Relaxed structures from a DFT study of SiH3CH3 adsorbed on Ni/Si-terminated NiSi(111) precovered with 1.9 dmap per nm²

They can include metastable forms and reference structures, such as a clean host or a free molecule. Learned potentials proposed many of the starting structures, and made any amorphous part.

A slab (C16H42N3Ni56O3Si65), relaxed in rev-vdW-DF2 with the first 68 atoms held:
185
Lattice="12.7812 0 0 -2.3901 12.0786 0 0 0 27.5" pbc="T T F"
Si 12.391 1.375 6
Si 5.402 4.395 6
Si 11.195 7.415 6
Si 4.207 10.434 6
Ni 7.761 0.351 6.214
Ni 0.773 3.371 6.214
Ni 6.566 6.391 6.214
Ni -0.422 9.41 6.214
Si 2.795 2.331 6.349
Si 8.588 5.351 6.349
Si 1.6 8.37 6.349
Si 7.393 11.39 6.349
Si 8.068 2.721 6.425
Si 1.08 5.741 6.425
Si 6.873 8.76 6.425
Si -0.115 11.78 6.425
Ni 10.09 1.681 6.56
Ni 3.102 4.701 6.56
Ni 8.895 7.721 6.56
Ni 1.907 10.74 6.56
Si 5.46 0.657 6.774
Si 11.253 3.677 6.774
Si 4.265 6.697 6.774
Si 10.058 9.716 6.774
Ni 4.741 2.824 7.511
Ni 10.534 5.844 7.511
Ni 3.546 8.863 7.511
Ni 9.339 11.883 7.511
Ni 1.213 1.257 7.78
Ni 7.007 4.277 7.78
Ni 0.018 7.296 7.78
Ni 5.811 10.316 7.78
Si 7.483 0.404 8.517
Si 0.494 3.424 8.517
Si 6.288 6.443 8.517
Si -0.701 9.463 8.517
Ni 8.646 2.4 8.731
Ni 1.658 5.42 8.731
Ni 7.451 8.439 8.731
Ni 0.463 11.459 8.731
Si 10.668 1.36 8.866
Si 3.16 1.75 8.942
Si 3.68 4.379 8.866
Si 8.953 4.77 8.942
Si 9.473 7.399 8.866
Si 1.965 7.789 8.942
Si 2.485 10.419 8.866
Si 7.758 10.809 8.942
Ni 5.182 0.71 9.077
Ni 10.975 3.73 9.077
Ni 3.987 6.749 9.077
Ni 9.78 9.769 9.077
Si 6.345 2.706 9.291
Si -0.643 5.725 9.291
Si 5.15 8.745 9.291
Si -1.838 11.765 9.291
Ni -0.167 1.853 10.028
Ni 5.627 4.873 10.028
Ni -1.362 7.892 10.028
Ni 4.432 10.912 10.028
Ni 9.087 0.286 10.296
Ni 2.099 3.305 10.296
Ni 7.892 6.325 10.296
Ni 0.903 9.345 10.296
Si 8.368 2.453 11.033
Si 1.38 5.472 11.033
Si 7.173 8.492 11.033
Si 0.185 11.512 11.033
Ni 8.327 10.483 11.205
Ni 3.726 1.446 11.253
Ni 9.526 4.473 11.257
Ni 2.551 7.488 11.252
Si 5.742 0.375 11.418
Si 11.556 3.392 11.424
Si 4.04 3.813 11.449
Si 4.567 6.411 11.436
Si 9.823 6.85 11.446
Si 10.361 9.447 11.415
Si 2.851 9.856 11.433
Si 11.009 0.778 11.508
Ni 4.866 8.767 11.541
Ni -2.144 11.793 11.533
Ni 6.051 2.73 11.552
Ni -0.933 5.771 11.587
Si 0.269 7.749 11.739
Si 1.426 1.716 11.757
Si 7.233 4.74 11.765
Si 6.04 10.794 11.787
Ni 0.714 3.936 12.602
Ni 7.627 0.914 12.678
Ni -0.534 9.957 12.735
Ni 6.426 6.963 12.763
Ni 9.932 2.349 12.863
Ni 2.976 5.333 12.886
Ni 8.764 8.412 12.865
Ni 1.771 11.37 12.86
Si 3.389 1.343 13.609
Si 9.175 4.405 13.64
Si 2.213 7.368 13.63
Ni 3.373 9.454 13.626
Si 8.031 10.498 13.577
Ni 11.562 0.495 13.738
Ni 4.579 3.414 13.659
Ni 10.31 6.481 13.662
Si 5.451 8.655 13.82
Si -1.546 11.663 13.801
Si 6.641 2.549 13.866
Si -0.561 5.375 13.949
Ni -0.109 7.607 13.909
Ni 1.055 1.761 13.953
Si 11.867 2.876 14.017
Ni 6.885 4.745 13.956
Si 10.706 8.754 14.028
Ni 5.692 10.826 13.984
Si 4.845 5.71 14.108
Si 3.625 11.757 14.143
Si 2.398 3.566 14.249
Si 1.2 9.556 14.225
Si 9.346 0.603 14.324
Si 8.161 6.677 14.278
O 10.613 9.398 15.615
O 4.671 6.183 15.745
O 5.618 0.09 15.756
H 8.587 9.523 15.839
H 2.651 6.24 16.092
H 0.831 11.921 16.137
H 3.253 9.314 16.166
N 1.233 9.869 16.315
N 2.334 3.688 16.381
N 8.102 7.088 16.378
H 6.916 8.859 16.353
C 9.475 9.234 16.439
H -0.611 10.882 16.378
H 1.611 1.699 16.464
H 0.229 3.636 16.511
H 0.913 5.277 16.474
H 10.2 7.185 16.486
H 6.016 7.333 16.529
H 3.396 1.875 16.561
H 10.179 3.137 16.637
H 4.408 3.923 16.553
H 7.139 5.223 16.639
C 3.584 5.917 16.605
H -0.376 8.513 16.557
H 5.27 10.455 16.618
H 8.925 5.168 16.715
H 1.255 7.789 16.714
C 0.429 11.059 16.677
C 6.921 7.87 16.823
C 2.647 9.974 16.812
C 2.434 2.296 16.885
C 1.056 4.264 16.871
C 3.503 4.419 16.941
C 9.341 7.761 16.87
C 3.315 11.352 16.913
C 8.036 5.745 17.003
C 0.636 8.663 16.951
H 7.313 2.263 17.09
H 9.691 11.222 17.242
C 4.76 11.097 17.355
H 5.316 12.038 17.405
C 9.585 10.193 17.616
H 3.961 7.774 17.665
H 2.806 11.934 17.707
H 10.159 0.976 17.766
Si 9.698 2.394 17.842
H 2.654 9.567 17.839
H 0.478 11.227 17.769
C 3.778 6.718 17.89
H 6.959 7.981 17.924
H 2.38 2.306 17.989
C 7.826 2.5 18.036
H 1.058 4.282 17.976
H 3.47 4.278 18.038
H 9.327 7.682 17.974
H 0.604 8.814 18.046
H 7.997 5.858 18.101
H 10.455 9.947 18.246
H 8.679 10.145 18.24
H 7.524 3.51 18.347
H 4.788 10.61 18.344
H 4.641 6.33 18.453
H 2.886 6.638 18.532
H 7.478 1.798 18.809
H 10.348 3.014 19.047

A slab (C16H42N3Ni56O3Si65), relaxed in rev-vdW-DF2 with the first 68 atoms held:
185
Lattice="12.7812 0 0 -2.3901 12.0786 0 0 0 27.5" pbc="T T F"
Si 12.391 1.375 6
Si 5.402 4.395 6
Si 11.195 7.415 6
Si 4.207 10.434 6
Ni 7.761 0.351 6.214
Ni 0.773 3.371 6.214
Ni 6.566 6.391 6.214
Ni -0.422 9.41 6.214
Si 2.795 2.331 6.349
Si 8.588 5.351 6.349
Si 1.6 8.37 6.349
Si 7.393 11.39 6.349
Si 8.068 2.721 6.425
Si 1.08 5.741 6.425
Si 6.873 8.76 6.425
Si -0.115 11.78 6.425
Ni 10.09 1.681 6.56
Ni 3.102 4.701 6.56
Ni 8.895 7.721 6.56
Ni 1.907 10.74 6.56
Si 5.46 0.657 6.774
Si 11.253 3.677 6.774
Si 4.265 6.697 6.774
Si 10.058 9.716 6.774
Ni 4.741 2.824 7.511
Ni 10.534 5.844 7.511
Ni 3.546 8.863 7.511
Ni 9.339 11.883 7.511
Ni 1.213 1.257 7.78
Ni 7.007 4.277 7.78
Ni 0.018 7.296 7.78
Ni 5.811 10.316 7.78
Si 7.483 0.404 8.517
Si 0.494 3.424 8.517
Si 6.288 6.443 8.517
Si -0.701 9.463 8.517
Ni 8.646 2.4 8.731
Ni 1.658 5.42 8.731
Ni 7.451 8.439 8.731
Ni 0.463 11.459 8.731
Si 10.668 1.36 8.866
Si 3.16 1.75 8.942
Si 3.68 4.379 8.866
Si 8.953 4.77 8.942
Si 9.473 7.399 8.866
Si 1.965 7.789 8.942
Si 2.485 10.419 8.866
Si 7.758 10.809 8.942
Ni 5.182 0.71 9.077
Ni 10.975 3.73 9.077
Ni 3.987 6.749 9.077
Ni 9.78 9.769 9.077
Si 6.345 2.706 9.291
Si -0.643 5.725 9.291
Si 5.15 8.745 9.291
Si -1.838 11.765 9.291
Ni -0.167 1.853 10.028
Ni 5.627 4.873 10.028
Ni -1.362 7.892 10.028
Ni 4.432 10.912 10.028
Ni 9.087 0.286 10.296
Ni 2.099 3.305 10.296
Ni 7.892 6.325 10.296
Ni 0.903 9.345 10.296
Si 8.368 2.453 11.033
Si 1.38 5.472 11.033
Si 7.173 8.492 11.033
Si 0.185 11.512 11.033
Ni 8.327 10.483 11.207
Ni 3.726 1.447 11.252
Ni 9.526 4.473 11.257
Ni 2.551 7.487 11.251
Si 5.742 0.375 11.417
Si 11.556 3.392 11.423
Si 4.04 3.813 11.449
Si 4.568 6.411 11.436
Si 9.823 6.85 11.446
Si 10.361 9.446 11.416
Si 2.852 9.855 11.432
Si 11.009 0.778 11.508
Ni 4.867 8.766 11.542
Ni -2.144 11.793 11.533
Ni 6.051 2.73 11.552
Ni -0.933 5.771 11.586
Si 0.269 7.749 11.74
Si 1.426 1.716 11.757
Si 7.233 4.74 11.764
Si 6.04 10.794 11.789
Ni 0.715 3.936 12.601
Ni 7.627 0.914 12.677
Ni -0.534 9.957 12.737
Ni 6.426 6.963 12.764
Ni 9.932 2.349 12.864
Ni 2.977 5.333 12.886
Ni 8.764 8.412 12.867
Ni 1.77 11.369 12.858
Si 3.388 1.341 13.607
Si 9.174 4.404 13.64
Si 2.214 7.368 13.63
Ni 3.375 9.455 13.626
Si 8.031 10.498 13.579
Ni 11.562 0.495 13.738
Ni 4.579 3.413 13.658
Ni 10.311 6.48 13.661
Si 5.453 8.656 13.822
Si -1.548 11.662 13.803
Si 6.643 2.548 13.868
Si -0.56 5.375 13.949
Ni -0.107 7.607 13.91
Ni 1.055 1.76 13.952
Si 11.869 2.876 14.013
Ni 6.884 4.744 13.955
Si 10.706 8.752 14.03
Ni 5.691 10.827 13.986
Si 4.845 5.709 14.108
Si 3.623 11.759 14.14
Si 2.399 3.565 14.248
Si 1.202 9.556 14.226
Si 9.345 0.604 14.325
Si 8.161 6.674 14.279
O 10.616 9.387 15.62
O 5.603 0.102 15.747
O 4.67 6.183 15.745
H 8.591 9.516 15.852
H 2.65 6.237 16.088
H 0.816 11.919 16.136
H 3.265 9.335 16.17
N 1.238 9.872 16.317
N 2.334 3.688 16.381
N 8.105 7.074 16.379
H 6.918 8.845 16.356
C 9.481 9.22 16.447
H -0.615 10.866 16.379
H 1.611 1.698 16.465
H 0.229 3.637 16.506
H 0.914 5.277 16.477
H 10.203 7.17 16.481
H 6.02 7.319 16.536
H 3.396 1.874 16.559
H 4.408 3.923 16.555
H 7.143 5.206 16.644
C 3.582 5.916 16.603
H -0.359 8.502 16.558
H 5.277 10.511 16.64
H 10.368 3.219 16.679
H 8.929 5.154 16.714
H 1.276 7.792 16.716
C 0.423 11.054 16.678
C 6.925 7.856 16.827
C 2.652 9.99 16.816
C 2.434 2.295 16.885
C 1.056 4.262 16.87
C 3.503 4.419 16.941
C 9.346 7.744 16.87
C 3.303 11.376 16.912
C 8.04 5.731 17.003
C 0.651 8.661 16.953
H 7.521 2.377 17.245
H 9.711 11.2 17.265
H 7.674 0.026 17.407
C 4.748 11.15 17.365
H 10.354 0.978 17.639
C 9.599 10.169 17.631
H 3.954 7.777 17.66
H 2.78 11.957 17.697
H 2.662 9.585 17.843
H 0.47 11.225 17.769
Si 9.945 2.396 17.855
C 3.772 6.721 17.887
H 6.966 7.967 17.927
H 2.381 2.305 17.989
H 1.055 4.276 17.975
H 3.468 4.279 18.039
H 9.335 7.661 17.974
H 0.617 8.811 18.048
H 8.005 5.846 18.102
C 8.094 2.539 18.172
H 10.469 9.912 18.258
H 8.694 10.121 18.256
H 4.779 10.676 18.361
H 4.636 6.335 18.452
H 2.881 6.64 18.528
H 7.842 3.534 18.564
H 7.769 1.798 18.917
H 10.69 2.907 19.056

A slab (C16H42N3Ni56O3Si65), relaxed in rev-vdW-DF2 with the first 68 atoms held:
185
Lattice="12.7812 0 0 -2.3901 12.0786 0 0 0 27.5" pbc="T T F"
Si 12.391 1.375 6
Si 5.402 4.395 6
Si 11.195 7.415 6
Si 4.207 10.434 6
Ni 7.761 0.351 6.214
Ni 0.773 3.371 6.214
Ni 6.566 6.391 6.214
Ni -0.422 9.41 6.214
Si 2.795 2.331 6.349
Si 8.588 5.351 6.349
Si 1.6 8.37 6.349
Si 7.393 11.39 6.349
Si 8.068 2.721 6.425
Si 1.08 5.741 6.425
Si 6.873 8.76 6.425
Si -0.115 11.78 6.425
Ni 10.09 1.681 6.56
Ni 3.102 4.701 6.56
Ni 8.895 7.721 6.56
Ni 1.907 10.74 6.56
Si 5.46 0.657 6.774
Si 11.253 3.677 6.774
Si 4.265 6.697 6.774
Si 10.058 9.716 6.774
Ni 4.741 2.824 7.511
Ni 10.534 5.844 7.511
Ni 3.546 8.863 7.511
Ni 9.339 11.883 7.511
Ni 1.213 1.257 7.78
Ni 7.007 4.277 7.78
Ni 0.018 7.296 7.78
Ni 5.811 10.316 7.78
Si 7.483 0.404 8.517
Si 0.494 3.424 8.517
Si 6.288 6.443 8.517
Si -0.701 9.463 8.517
Ni 8.646 2.4 8.731
Ni 1.658 5.42 8.731
Ni 7.451 8.439 8.731
Ni 0.463 11.459 8.731
Si 10.668 1.36 8.866
Si 3.16 1.75 8.942
Si 3.68 4.379 8.866
Si 8.953 4.77 8.942
Si 9.473 7.399 8.866
Si 1.965 7.789 8.942
Si 2.485 10.419 8.866
Si 7.758 10.809 8.942
Ni 5.182 0.71 9.077
Ni 10.975 3.73 9.077
Ni 3.987 6.749 9.077
Ni 9.78 9.769 9.077
Si 6.345 2.706 9.291
Si -0.643 5.725 9.291
Si 5.15 8.745 9.291
Si -1.838 11.765 9.291
Ni -0.167 1.853 10.028
Ni 5.627 4.873 10.028
Ni -1.362 7.892 10.028
Ni 4.432 10.912 10.028
Ni 9.087 0.286 10.296
Ni 2.099 3.305 10.296
Ni 7.892 6.325 10.296
Ni 0.903 9.345 10.296
Si 8.368 2.453 11.033
Si 1.38 5.472 11.033
Si 7.173 8.492 11.033
Si 0.185 11.512 11.033
Ni 9.525 4.441 11.228
Ni 3.719 1.443 11.287
Ni 2.532 7.508 11.277
Ni 8.313 10.499 11.271
Si 5.763 0.399 11.402
Si 11.027 0.796 11.444
Si 11.55 3.391 11.424
Si 4.539 6.405 11.404
Si 10.341 9.427 11.435
Si 2.833 9.89 11.376
Si 4.037 3.8 11.468
Si 9.806 6.837 11.502
Ni -2.139 11.784 11.545
Ni 6.06 2.749 11.587
Ni -0.948 5.768 11.575
Ni 4.861 8.795 11.551
Si 1.421 1.724 11.787
Si 7.244 4.739 11.778
Si 0.231 7.764 11.761
Si 6.026 10.778 11.813
Ni 6.499 6.918 12.502
Ni 7.711 0.868 12.598
Ni 0.686 3.926 12.595
Ni -0.54 9.964 12.713
Ni 9.943 2.34 12.834
Ni 2.95 5.345 12.821
Ni 8.743 8.41 12.935
Ni 1.759 11.399 12.853
Ni 3.237 9.363 13.49
Ni 11.526 0.478 13.649
Si 9.21 4.375 13.626
Si 2.082 7.322 13.637
Si 8.027 10.481 13.64
Si 3.329 1.389 13.672
Ni 4.491 3.45 13.698
Ni 10.258 6.497 13.725
Si 5.124 8.243 13.829
Si -1.63 11.601 13.829
Si 6.436 2.32 13.946
Si -0.604 5.368 13.925
Ni -0.216 7.622 13.92
Ni 1.03 1.747 13.98
Ni 6.853 4.586 13.967
Si 4.918 5.785 13.998
Si 3.684 11.889 13.966
Si 11.828 2.854 14.076
Ni 5.615 10.573 14.106
Si 8.033 6.527 14.197
Si 10.651 8.854 14.161
Si 9.321 0.598 14.277
Si 2.281 3.706 14.322
Si 1.142 9.584 14.252
H 4.665 11.279 15.214
O 9.318 0.77 15.919
O 1.953 4.166 15.899
O 1.135 9.915 15.891
H 3.09 5.901 15.961
H 6.739 8.063 16.057
Si 5.966 9.379 16.099
H -0.537 11.109 16.08
H 8.502 2.622 16.372
N 10.523 9.172 16.374
H 8.773 10.363 16.38
H 0.683 6.382 16.505
H 10.326 7.072 16.539
H 8.781 7.973 16.514
H 10.281 11.291 16.463
H 3.697 8.422 16.64
H 4.982 1.88 16.701
H 11.458 4.878 16.697
C 2.511 5.254 16.652
H -0.401 8.234 16.655
C 0.021 10.349 16.664
H 9.733 4.468 16.819
C 9.782 10.378 16.807
C 8.858 1.708 16.887
H 6.59 3.724 16.896
C 9.812 7.977 16.888
H 6.851 10.253 16.945
H 6.91 0.773 17.022
H 3.259 2.21 17
C -0.898 9.157 16.99
N 11.063 2.864 17.143
H 0.357 3.199 17.138
N 4.519 3.879 17.137
C 4.417 9.078 17.151
C 4.281 2.46 17.321
C 10.726 4.276 17.254
H 6.009 5.347 17.3
C 1.392 6.066 17.284
H 3.901 10.027 17.362
H -0.139 1.532 17.501
C 5.862 4.276 17.51
H 1.261 11.814 17.648
C 7.731 1.07 17.689
C -0.387 2.591 17.669
C 3.47 4.712 17.71
C 10.048 2.032 17.785
H 1.802 6.967 17.766
H 9.703 10.384 17.91
C 0.567 11.008 17.922
H 0.853 5.473 18.04
H 9.798 8.002 17.992
H 10.503 1.067 18.06
H 4.711 8.617 18.108
H -1.049 9.084 18.084
H 8.101 0.168 18.201
H 3.918 5.579 18.226
H 10.716 4.617 18.317
H 7.335 1.769 18.441
H 4.405 2.144 18.385
H 2.888 4.152 18.472
H 1.111 10.271 18.534
H -0.25 11.434 18.525
H 6.087 4.085 18.586
H 9.688 2.508 18.726
H -0.315 2.802 18.762

A slab (C16H42N3Ni56O3Si65), relaxed in rev-vdW-DF2 with the first 68 atoms held:
185
Lattice="12.7812 0 0 -2.3901 12.0786 0 0 0 27.5" pbc="T T F"
Si 12.391 1.375 6
Si 5.402 4.395 6
Si 11.195 7.415 6
Si 4.207 10.434 6
Ni 7.761 0.351 6.214
Ni 0.773 3.371 6.214
Ni 6.566 6.391 6.214
Ni -0.422 9.41 6.214
Si 2.795 2.331 6.349
Si 8.588 5.351 6.349
Si 1.6 8.37 6.349
Si 7.393 11.39 6.349
Si 8.068 2.721 6.425
Si 1.08 5.741 6.425
Si 6.873 8.76 6.425
Si -0.115 11.78 6.425
Ni 10.09 1.681 6.56
Ni 3.102 4.701 6.56
Ni 8.895 7.721 6.56
Ni 1.907 10.74 6.56
Si 5.46 0.657 6.774
Si 11.253 3.677 6.774
Si 4.265 6.697 6.774
Si 10.058 9.716 6.774
Ni 4.741 2.824 7.511
Ni 10.534 5.844 7.511
Ni 3.546 8.863 7.511
Ni 9.339 11.883 7.511
Ni 1.213 1.257 7.78
Ni 7.007 4.277 7.78
Ni 0.018 7.296 7.78
Ni 5.811 10.316 7.78
Si 7.483 0.404 8.517
Si 0.494 3.424 8.517
Si 6.288 6.443 8.517
Si -0.701 9.463 8.517
Ni 8.646 2.4 8.731
Ni 1.658 5.42 8.731
Ni 7.451 8.439 8.731
Ni 0.463 11.459 8.731
Si 10.668 1.36 8.866
Si 3.16 1.75 8.942
Si 3.68 4.379 8.866
Si 8.953 4.77 8.942
Si 9.473 7.399 8.866
Si 1.965 7.789 8.942
Si 2.485 10.419 8.866
Si 7.758 10.809 8.942
Ni 5.182 0.71 9.077
Ni 10.975 3.73 9.077
Ni 3.987 6.749 9.077
Ni 9.78 9.769 9.077
Si 6.345 2.706 9.291
Si -0.643 5.725 9.291
Si 5.15 8.745 9.291
Si -1.838 11.765 9.291
Ni -0.167 1.853 10.028
Ni 5.627 4.873 10.028
Ni -1.362 7.892 10.028
Ni 4.432 10.912 10.028
Ni 9.087 0.286 10.296
Ni 2.099 3.305 10.296
Ni 7.892 6.325 10.296
Ni 0.903 9.345 10.296
Si 8.368 2.453 11.033
Si 1.38 5.472 11.033
Si 7.173 8.492 11.033
Si 0.185 11.512 11.033
Ni 3.714 1.442 11.239
Ni 2.55 7.464 11.207
Ni 8.329 10.508 11.244
Ni 9.52 4.469 11.278
Si 5.735 0.375 11.421
Si 11.553 3.394 11.427
Si 4.6 6.43 11.408
Si 9.83 6.838 11.431
Si 10.344 9.436 11.415
Si 11.017 0.804 11.469
Ni 6.046 2.726 11.55
Si 4.045 3.804 11.451
Si 2.831 9.85 11.458
Ni -2.163 11.795 11.513
Ni -0.92 5.759 11.578
Ni 4.87 8.801 11.582
Si 6.05 10.783 11.742
Si 7.214 4.747 11.785
Si 0.256 7.767 11.773
Si 1.428 1.714 11.878
Ni 0.742 3.911 12.61
Ni 6.513 6.971 12.614
Ni 7.596 0.906 12.734
Ni -0.56 9.949 12.673
Ni 2.981 5.382 12.786
Ni 9.932 2.329 12.874
Ni 8.781 8.39 12.86
Ni 1.747 11.399 12.858
Si 3.494 1.442 13.594
Si 9.164 4.389 13.644
Ni 10.348 6.445 13.618
Si 2.206 7.389 13.585
Si 7.978 10.41 13.627
Ni 11.491 0.432 13.708
Ni 4.571 3.532 13.693
Ni 3.297 9.482 13.657
Si -1.595 11.645 13.733
Si 6.631 2.622 13.835
Si 5.211 8.396 13.949
Ni 5.629 10.632 13.9
Si 11.927 2.824 13.957
Ni 6.861 4.819 13.996
Si -0.503 5.369 13.96
Si 4.873 5.912 14.021
Ni -0.121 7.618 13.954
Si 10.671 8.729 14.125
Si 3.625 11.744 14.1
Si 9.261 0.5 14.249
Ni 1.196 1.76 14.183
Si 2.368 3.79 14.296
Si 8.209 6.662 14.257
Si 1.121 9.547 14.258
O 5.744 0.135 15.712
O 10.288 9.24 15.709
O 2.167 4.391 15.855
H 9.17 2.989 16.117
H -0.175 11.4 16.07
H 3.558 0.49 16.203
H 10.733 2.152 16.202
H 10.325 6.433 16.242
H 7.864 9.055 16.215
N 9.035 0.896 16.338
N 8.296 6.994 16.366
H 6.443 7.995 16.414
H 4.869 11.014 16.438
H 12.745 0.01 16.486
N 1.617 1.299 16.519
H 7.19 1.918 16.451
C 2.587 0.198 16.623
C 9.72 2.181 16.619
H 0.409 3.563 16.558
H 6.699 5.609 16.582
H 3.688 8.477 16.574
H 8.35 11.748 16.585
H -0.405 7.735 16.748
C 7.479 8.172 16.738
C 4.301 11.924 16.73
H 8.333 4.917 16.765
H 2.778 6.976 16.795
C 7.652 1.029 16.91
C 1.44 3.77 16.914
C 9.713 7.106 16.867
C 10.347 8.501 16.922
H 6.798 10.943 16.913
C 7.703 5.785 16.994
C 7.359 11.877 17.038
C 0.354 0.834 17.1
H 12.404 1.649 17.115
H 3.196 2.566 17.092
C 2.118 2.453 17.292
C 3.094 7.901 17.301
C -1.002 8.355 17.437
H 2.191 8.489 17.53
H -0.527 9.345 17.493
H 9.756 2.355 17.709
H 9.781 9.111 17.653
H 0.336 11.991 17.688
H 0.954 5.698 17.754
H 7.5 8.322 17.832
H 2.8 10.852 17.849
H 9.721 6.721 17.904
H 7.796 1.235 17.987
C 3.537 11.648 18.02
H 9.84 0.041 18.112
H 0.515 0.477 18.141
C 1.38 4.74 18.082
H 7.646 5.933 18.087
H 5.391 0.474 18.35
H 1.996 2.241 18.376
H -0.987 7.899 18.441
H 2.388 4.923 18.486
H 5.046 6.408 18.623
Si 4.074 7.524 18.847
H 4.221 11.331 18.821
H 0.753 4.33 18.889
H 4.871 8.712 19.297
H 3.195 7.124 19.99
